{"formula": "cubic Y2O3", "sg": "Ia-3", "case": "interstitial O next to interstitial O, charge 0, atom: Y with 8 O at 2.22 to 2.46 Å, 2.2 Å from the defect", "xc": "r2SCAN ΔSCF", "remark": "such values missed their lab check, which had only other elements", "Y 3d core-level shift relative to the same site in the perfect crystal [eV]": 0.12, "Y 3d core-level shift with respect to the site-averaged pristine bulk value [eV]": 0.09, "Y 3d initial-state CLS vs. the equivalent site in defect-free bulk [eV]": 0.15, "final-state term of the Y 3d CLS (referenced to the equivalent site in the defect-free bulk) [eV]": -0.03}
{"formula": "a-Y2O3/a-SiO2 stack", "case": "Y atom (bonded to 7 O at 2.25 to 2.64 Å; 2.8 Å into the amorphous Y2O3 from the interface) in a stack", "xc": "r2SCAN ΔSCF on HSE06 geometries", "remark": "atoms' shifts narrowly missed their lab check; one small model of the interface", "ΔBE(Y 3d) vs. the amorphous Y2O3 interior mean [eV]": 0.03}